DFT results

According to PBEsol ΔSCF on r2SCAN geometries, the (F_i–O_i) defect complex in zinc-blende Si0.5Ge0.5 (an ordered alloy, charge +1, atom: O with 1 Si at 1.61 Å and 1 Ge at 1.85 Å, part of the defect) (remark: such values missed their lab check; one k-point can split like atoms by about 0.3 eV) has an O 1s XPS chemical shift vs. interstitial O (q = 0) of 0.64 eV.
At the rev-vdW-DF2 level, C2H4 adsorbed on Rh(111) (remark: this method missed its lab check) shows an adsorbate binding energy (negative = attractive) of -1.26 eV and a ΔE_form (ref. CH4(g) and H2(g)) of 1.10 eV.
At the r²SCAN level, an O atom (bonded to 2 In and 2 Zn; 2.86 Å from the defect) at an O vacancy holding one H (charge +1; as H on metal; the missing O was bonded to 2 In and 2 Zn; nearest metals In at 2.1 Å, Zn at 2.2 Å, Zn at 2.6 Å, In at 2.6 Å and Zn at 3.3 Å) in amorphous InZnO_x (In/Zn = 2/1) (remark: such values missed their lab check; a learned potential made the glass) shows an electric quadrupole coupling constant C_Q of the O-17 nucleus of -1.26 MHz and an EFG asymmetry parameter η of 0.81.
At the GGA-PBEsol level, polar orthorhombic (Pca21) Hf0.5Zr0.5O2 with Er on 6.25% of the cation sites and compensating vacancies on 1.56% of the O sites (coherently strained (001) film, +2% biaxial, disorder represented by one Hf15Zr15Er2O63 quasirandom cell, single ferroelectric domain, 1-axis long, 3-axis parallel to the fluorite-referenced polarization) (remark: not checked against measurements) shows a piezoelectric tensor component e33 of -1.89 C/m2, a piezoelectric tensor component e31 of -2.52 C/m2, a piezoelectric tensor component e32 of -1.78 C/m2, a piezoelectric tensor component e15 of -0.50 C/m2 and a piezoelectric tensor component e24 of 0.51 C/m2.
At the r²SCAN level, Lu6Ni2Sn [Immm] (r2SCAN-relaxed structure, a < b < c) shows a Sharvin conductance per unit area through the (111) plane of 0.175 ×10¹⁵ S/m².
According to scalar-relativistic PBE0, a two-atom system of uncharged Li and Mo in free space (lowest-energy state found, with respect to the isolated atoms) (remark: not checked against measurements) has a potential energy of interaction with the atoms 1.4 Å apart of 6.100 eV, a potential energy of interaction with the atoms 1.5 Å apart of 4.703 eV, a potential energy of interaction with the atoms 1.6 Å apart of 3.456 eV, a potential energy of interaction with the atoms 1.8 Å apart of 1.594 eV, a potential energy of interaction with the atoms 2 Å apart of 0.453 eV and a potential energy of interaction with the atoms 2.2 Å apart of -0.227 eV.
According to GGA-PBEsol, AlN [P6_3mc] (wurtzite phase, under pure shear stress on the (0001) plane in the [2-1-10] direction) (remark: not checked against measurements) has an engineering shear strain at peak shear stress of 24.5 %.
According to r²SCAN, an O atom (bonded to 1 In and 2 Ga; 2.93 Å from the defect) at interstitial H (charge -1; as H on metal; nearest metals Zn at 1.7 Å, Zn at 1.9 Å, In at 2.2 Å, Ga at 2.7 Å and Ga at 3.1 Å) in amorphous InGaZnO4 quenched at 3 K/ps (remark: not checked against measurements; a learned potential made the glass; usually not the lowest form at this charge; includes a lasting rearrangement of the glass; without the cell's charged background, about 0.2 eV higher per unit of positive charge; with the core hole its sign may differ) has a ΔEB(O 1s, initial state) with respect to the pristine-film O average of 0.43 eV and an initial-state O 1s core-level binding energy shift relative to the same atom in the defect-free structure of -0.15 eV.
According to GGA-PBEsol, the band of the bend of SiH bonded to three Si (6 modes per cell) at the reacting site before the step Si-H* + Hf(NEtMe)4 → Si-Hf(NEtMe)3* + HNEtMe on Si(100)-(2×1), with one H on each dimer atom (1.2 nm² cell) (remark: not checked against measurements; rough, from few k-points) has an absolute IR intensity A per cell (E ∥ surface, both directions summed) of 1700 km/mol.
According to HSE06 on r2SCAN geometries, amorphous HfO2 with one added Rh atom (averaged over the lowest-energy site in each cell) (remark: not checked against measurements; a learned potential made the glass) has an E(+3/+1) - E_VBM of 2.11 eV, an E(+1/0) - E_VBM of 3.66 eV and an E(0/-1) - E_VBM of 3.84 eV.
At the RPBE on r2SCAN geometries level, the As primary knock-on atom (PKA) in GaAs [F-43m] (PKA coordinated by 4 Ga, 144-atom supercell, 0 K, recoil direction [-0.2 -1 -0.57], 29° from the direction to a bonded neighbor, impact parameter 1.2 Å with the Ga atom 2.1 Å ahead, single trajectory, PKA energy 22.6 eV) (remark: not checked against measurements) shows a highest potential energy of any trajectory frame, referenced to the ideal crystal of 16.52 eV.
At the transition-state theory on ωB97M-V//r2SCAN+rVV10 (no better than guessing on published processes) level, the initial uptake of RuO4 with no inhibitor on non-crystalline MoO3 bearing 4.1 surface OH per nm² as a stand-in for the native oxide of Mo metal in comparison with non-crystalline SiO2 bearing 4.1 surface OH per nm² (p_precursor = 10 Pa) (remark: r2SCAN+rVV10 missed its lab check on sticking probabilities; first steps on ideal surfaces, not a film's selectivity; one patch of a glass that a learned potential made; the limits are for a further step that takes 1 s or no time; the slab has a lower form; this approach missed its lab check on selectivity; uptake on oxidised Mo is rough) shows a lower limit of log10(uptake rate on oxidized Mo / uptake rate on SiO2) at 150 °C of -8.2, a lower limit of log10(uptake rate on oxidized Mo / uptake rate on SiO2) at 250 °C of -8.8, a lower limit of log10(uptake rate on oxidized Mo / uptake rate on SiO2) at 350 °C of -9.3, an upper limit of lg(R_Mo,ox/R_SiO2) at T = 150 °C of 12.5, an upper limit of lg(R_Mo,ox/R_SiO2) at T = 250 °C of 12.7 and an upper limit of lg(R_Mo,ox/R_SiO2) at T = 350 °C of 12.9.
At the ωB97M-V//r2SCAN+rVV10 level, tetrakis(tert-butoxo)hafnium adsorbed on a full inhibitor layer of acetic acid (bound by AcOH + OH* → C2H3O2* + H2O; 3.4 per nm²) on non-crystalline SiO2 with 4.1 surface OH groups per square nanometer (1.45 nm² supercell) (remark: not checked against measurements; one patch of a glass that a learned potential made; the slab has a lower form) shows an energy change on adsorption of the intact molecule (negative if bound) of -1.35 eV.
At the GGA-PBEsol level, interstitial Cl in Zr2Si [I4/mcm] (remark: not checked against measurements) shows a relative formation energy of Cl (most stable site = 0) under extreme Zr-rich conditions, at which a native defect forms at no energy cost of 3.81 eV, a relative formation energy of Cl (most stable site = 0) under extreme Si-rich conditions, at which a native defect forms at no energy cost of 0.61 eV and a formation energy relative to the most stable Cl site, at the midpoint of the chemical potential range of 1.97 eV.
According to ωB97M-V/SMD//B3LYP-D4 with no outer waters, [Cu(C2H3O2)2]⁻(aq) (linear, singlet, ligand bound by 2 carboxyl O; ligand, in any protonation state: acetate) has a Cu-O(carboxyl) bond order (Wiberg) of 0.24.
According to transition-state theory on rev-vdW-DF2//r2SCAN+rVV10 (no better than guessing on published processes), the initial uptake of tetrakis(dimethylamido)hafnium after the inhibitor C6H6 (100 Pa; a layer with a one-molecule gap in each cell wherever it stays) on clean (0001) surface of ruthenium in comparison with amorphous HfO2 bearing 6.7 OH per square nanometer (p_precursor = 10 Pa) (remark: this method missed its lab check on sticking probabilities; first steps on ideal surfaces, not a film's selectivity; one patch of a glass that a learned potential made; the limits are for a further step that takes 1 s or no time; this approach missed its lab check on selectivity; uptake on Ru(0001) is rough) has a lower estimate of log10 of the relative uptake rate, Ru(0001) vs. HfO2, at T = 150 °C of -8.0 and an upper end of the range of log10(rate on Ru(0001) / rate on HfO2) for uptake at 150 °C of -6.9.
According to r2SCAN+rVV10, HfCl4 on an otherwise clean Ni(100) surface (intact molecule, surface coverage 1.04 nm^-2) has a shortest bond length between an Hf atom of the adsorbate and an Ni atom of the surface of 2.28 Å, a shortest bond length between an Cl atom of the adsorbate and an Ni atom of the surface of 2.29 Å and a largest Δr(Hf–Cl) upon adsorption of 0.179 Å.
At the r2SCAN+rVV10 level, a surface Ru atom (bonded to H and 9 Ru, and to C of the adsorbate; 0.2 Å above the adsorbate-free surface's top heavy atom) beside the adsorbed product of the step C5H5* → C5H4* + H* (earlier: Cp is adsorbed alone) on pristine ruthenium (0001) substrate (0.99 nm⁻² coverage) (remark: the product may have lower forms) shows a Ru-H bond distance of 1.82 Å, a min. Ru-Ru bond distance of 2.70 Å, a longest Ru–Ru bond length of 2.75 Å and a surface–adsorbate Ru–C bond length of 2.11 Å.
At the harmonic transition-state theory on optB88-vdW//rev-vdW-DF2 level, Mo(CO)6* dissociation into Mo(CO)5* and CO* on H-precovered Mo(110) (4.6 H/nm²) (surface cell area 1.75 nm²) (remark: the same calculation in rev-vdW-DF2 missed its lab check on clean surfaces' barriers; may be too fast, as any rise to the separated fragments isn't counted) shows a log₁₀ of the forward rate constant kf (s⁻¹) at 200 °C of 12.0, a log₁₀ of the forward rate constant kf (s⁻¹) at 300 °C of 12.1, a log₁₀ of the forward rate constant kf (s⁻¹) at 400 °C of 12.2 and a log10(reaction probability per collision from the gas) at 300 °C, site blocking by the layer ignored of 0.0.
According to HSE06-D3(BJ)//r2SCAN+rVV10, tetrakis(dimethylamido)hafnium adsorbed on a full inhibitor layer of acetylacetone (enol) (bound by Hacac + OH* → C5H7O2* + H2O; 3.1 per nm²) on non-crystalline Ta2O5 with 4.7 surface OH groups per square nanometer (1.27 nm² supercell) (remark: not checked against measurements; one patch of a glass that a learned potential made; the slab has a lower form) has an energy change on adsorption of the intact molecule (negative if bound) of -0.89 eV.
At the HSE06 band edges on the r2SCAN+rVV10 line-up level, a ferroelectric o-phase (Pca21) Hf0.5Zr0.5O2 (001) layer between two grounded Mo (110) contacts (8-cation-layer monodomain film, cation-ordered, sharp interfaces, bcc Mo electrodes strained to the film lattice, 1/2 excess H per terminal cation at the top interface, P referenced to cubic fluorite and directed away from the top electrode) (remark: this method missed its lab check) shows a Schottky barrier for electrons ΦBn (P away from the contact) of 1.98 eV, an electron Schottky barrier height with polarization pointing toward the interface of 1.83 eV, a hole injection barrier at the electrode from which the polarization points away of 3.78 eV and a p-type Schottky barrier with polarisation pointing towards the interface of 3.93 eV.
At the r2SCAN+rVV10 level, TiO2:Ca,Ta (rutile, 1 Ca_Ti + 2 Ta_Ti in 16 f.u.) (lowest in energy of the arrangements tried, relaxed to σij = 0, P1 space group, indexed on the ideal rutile cell with a ≤ b) (remark: not checked against measurements; the rutile cell can't hold a distortion that may lower it; functionals disagree on how polar it is; the cell is polar, so this may be a frozen ferroelectric's response; undoped rutile TiO2 comes out much too soft; includes local shifts around the defects) shows an ionic polarization P_ion (nominal charges) of 7.5 μC/cm2.
At the r2SCAN + a Boltzmann size-effect model level, L12 NbRu3 (monocrystalline, zero surface specularity, mean over crystallographic orientations) (remark: not checked against measurements; its bulk resistivity comes from a calculation that missed its lab check) shows an electrical resistivity as a 5 nm thin film at 295 K of 18.1 uOhm cm, an electrical resistivity as a 10 nm thin film at 295 K of 15.5 uOhm cm, an electrical resistivity as a 20 nm thin film at 295 K of 14.1 uOhm cm and an electrical resistivity as a 50 nm thin film at 295 K of 13.3 uOhm cm.
At the r2SCAN + T-matrix and Boltzmann transport level, the Ta_Si defect in 4H-SiC [P6_3mc] (4H polytype, quasicubic silicon site, +1 charge state, defect density 1 × 10²⁰ cm⁻³, without phonon-electron scattering) (remark: this method missed its lab check on dopants that give free carriers; the defect's scattering is probably a little low) shows a ⟨τph-def⁻¹⟩ at 2 THz of 4.2 ns⁻¹, a ⟨τph-def⁻¹⟩ at 3 THz of 91 ns⁻¹, a ⟨τph-def⁻¹⟩ at 4 THz of 720 ns⁻¹, a ⟨τph-def⁻¹⟩ at 6 THz of 110 ns⁻¹, a ⟨τph-def⁻¹⟩ at 8 THz of 79 ns⁻¹ and a ⟨τph-def⁻¹⟩ at 12 THz of 76 ns⁻¹.